DFT results

We ran r2SCAN+SOC on the (100) surface of CaTi2Ir2 (I4/mmm) (6.3 Å film) and found that its calculated VBM–CBM gap is 0.0 eV.